compound	case	method	remark	electronic adsorption energy ΔE_ads, exothermic negative [eV]
AlMe3 adsorbed on Si(100)-(2×1), with one Br on each dimer atom	coverage 0.85 per nm², intact	CCSD(T)-corrected RPA+rSE//r2SCAN+rVV10	not checked against measurements; counts from the monomer, though the vapour can be largely dimers; at best metastable, as a reacted form is lower in r2SCAN+rVV10	-0.41